| formula | space group | functional | remark | formation energy from the elements [eV per atom] |
|---|---|---|---|---|
| Mg1 O5 Zn4 | R3m | SevenNet-0 (machine-learned potential) | - | -1.70 |
| C2 Ge1 Si1 | R3m | PBE | - | 0.29 |
| Al3 As1 Ga2 Sb4 | R3m | LDA | doubtful: it includes the strain energy of another functional's geometry | -0.15 |
| WVSiN | Pmm2 | PBE | doubtful | -0.28 |
| S3 Te1 V1 W1 | P3m1 | SevenNet-l3i5 (machine-learned potential) | doubtful: it includes the strain energy of another functional's geometry | -0.59 |
| O4 Si1 Sn1 | P2$_1$ | PBEsol | - | -2.04 |
| Bi1 Na1 P2 Se6 | P2$_1$ | PBE | - | -0.36 |
| Li1 Mo2 O4 | Fd$\bar{3}$m | PBEsol | - | -1.87 |